MoOCl4 adsorbed on aminated monoclinic HfO2(001), with 3.8 bridging NH2 and 3.8 bridging OH per nm² (1.06 nm² cell) was studied in transition-state theory on r2SCAN+rVV10 (remark: not checked against measurements; the slab has a lower form), where its Arrhenius activation energy of molecular desorption (250 °C) equals 1.22 eV, its log10 of the prefactor of molecular desorption in s⁻¹ (250 °C) equals 18.1, its log10 of the rate constant of molecular desorption in s⁻¹ (150 °C) equals 3.6, its log10 of the rate constant of molecular desorption in s⁻¹ (250 °C) equals 6.4, its log10 of the rate constant of molecular desorption in s⁻¹ (350 °C) equals 8.3 and its log10 of the rate constant of molecular desorption in s⁻¹ (450 °C) equals 9.6.
Bis(ethylcyclopentadienyl)ruthenium adsorbed on a full inhibitor layer of (dimethylamino)dimethyl(octyl)silane (bound by SiMe2(nOct)(NMe2) → SiC12H28N* + ½ H2; 1.3 per nm²), less one molecule per cell, on bare copper(111) (1.48 nm² cell) was studied in transition-state theory on optB88-vdW//r2SCAN+rVV10 (remark: not checked against measurements; with estimated vibrations), where its Arrhenius activation energy of molecular desorption (250 °C) equals 1.46 eV, its log10 of the rate constant of molecular desorption in s⁻¹ (150 °C) equals 0.8, its log10 of the rate constant of molecular desorption in s⁻¹ (250 °C) equals 4.2 and its log10 of the rate constant of molecular desorption in s⁻¹ (350 °C) equals 6.4.
Within transition-state theory on rev-vdW-DF2//r2SCAN+rVV10, AlCl3 adsorbed on a full inhibitor layer of aniline (bound by aniline → C6H6N* + ½ H2; 2.7 per nm²), less one molecule per cell, on bare tungsten(110) (1.48 nm² cell) (remark: not checked against measurements; with estimated vibrations) is found to have a Arrhenius activation energy of molecular desorption (250 °C) of 2.97 eV, a log10 of the rate constant of molecular desorption in s⁻¹ (150 °C) of -18.7, a log10 of the rate constant of molecular desorption in s⁻¹ (250 °C) of -11.9 and a log10 of the rate constant of molecular desorption in s⁻¹ (350 °C) of -7.3.
Within transition-state theory on optB88-vdW//r2SCAN+rVV10, Mo(CO)6 adsorbed on a full inhibitor layer of (dimethylamino)dimethyl(octyl)silane (bound by SiMe2(nOct)(NMe2) + H* → SiC10H23* + C2H7N; 2.8 per nm²), less one molecule per cell, on amorphous SiO₂ with 4.1 OH/nm² (1.45 nm² cell) (remark: not checked against measurements; a better pose may have been missed; one patch of a glass that a learned potential made; the reference layer relaxed to a lower form; the slab has a lower form; with estimated vibrations) is found to have a Arrhenius activation energy of molecular desorption (250 °C) of 0.63 eV, a log10 of the rate constant of molecular desorption in s⁻¹ (150 °C) of 8.8, a log10 of the rate constant of molecular desorption in s⁻¹ (250 °C) of 10.3 and a log10 of the rate constant of molecular desorption in s⁻¹ (350 °C) of 11.3.
MoCl5 adsorbed on a full inhibitor layer of acetone (bound by acetone → C3H5O* + ½ H2; 3.4 per nm²), less one molecule per cell, on clean (100)-oriented TiN surface (1.78 nm² cell) was studied in transition-state theory on optB88-vdW//r2SCAN+rVV10 (remark: not checked against measurements; with estimated vibrations), where its Arrhenius activation energy of molecular desorption (400 °C) equals 3.71 eV, its log10 of the rate constant of molecular desorption in s⁻¹ (250 °C) equals -16.5, its log10 of the rate constant of molecular desorption in s⁻¹ (400 °C) equals -8.5 and its log10 of the rate constant of molecular desorption in s⁻¹ (550 °C) equals -3.5.
Bis(ethylcyclopentadienyl)ruthenium adsorbed on a full inhibitor layer of aniline (bound by aniline → C6H6N* + ½ H2; 4.0 per nm²) on Ru(0001) with O adatoms occupying 25% of the hcp hollow sites in a (2×2) array (1.76 nm² cell) was studied in transition-state theory on r2SCAN+rVV10 (remark: not checked against measurements; with estimated vibrations), where its Arrhenius activation energy of molecular desorption (250 °C) equals 0.60 eV, its log10 of the prefactor of molecular desorption in s⁻¹ (250 °C) equals 18.2, its log10 of the rate constant of molecular desorption in s⁻¹ (150 °C) equals 11.1 and its log10 of the rate constant of molecular desorption in s⁻¹ (250 °C) equals 12.5.
Triisobutylaluminium adsorbed on non-crystalline Si₃N₄ with 4.3 surface NH₂ and 4.3 surface NH per square nanometer (2.33 nm² cell) was studied in transition-state theory on HSE06-D3(BJ)//r2SCAN+rVV10 (remark: not checked against measurements; one patch of a glass that a learned potential made; the slab has a lower form), where its Arrhenius activation energy of molecular desorption (250 °C) equals 2.05 eV, its log10 of the rate constant of molecular desorption in s⁻¹ (150 °C) equals -4.5, its log10 of the rate constant of molecular desorption in s⁻¹ (250 °C) equals 0.2, its log10 of the rate constant of molecular desorption in s⁻¹ (350 °C) equals 3.4 and its log10 of the rate constant of molecular desorption in s⁻¹ (450 °C) equals 5.6.